Calculated properties

When hexagonal Ge2Sb2Te5 (-0.8% biaxial strain in the (0001) plane) is calculated with rVV10, the lowest optical-branch frequency at the BZ center (negative for an imaginary mode) is -49.67 cm⁻¹.